DFT results

[optB88-vdW//rev-vdW-DF2] SiH3CH2CHCH2 adsorbed on Si-terminated IrSi(011) (axes b < a < c) (remark: the same calculation in rev-vdW-DF2 missed its lab check on binding energies; a pose with a barely broken bond is lower; some starts fell apart, so it may be short-lived): adsorption Gibbs free energy ΔG_ads(T, p) at T = 200 °C and p = 10 Pa, harmonic approximation = 0.22 eV, adsorption Gibbs free energy ΔG_ads(T, p) at T = 300 °C and p = 10 Pa, harmonic approximation = 0.50 eV, adsorption Gibbs free energy ΔG_ads(T, p) at T = 400 °C and p = 10 Pa, harmonic approximation = 0.78 eV
[r2SCAN] O interstitial segregant at the (114)[11̄0] symmetrical tilt grain boundary in C11b-type WSi₂, one solute atom per 0.82 nm² (remark: not checked against measurements): minimum segregation energy over all sites, referenced to an interstitial site in bulk WSi₂ (negative = attractive) = -2.96 eV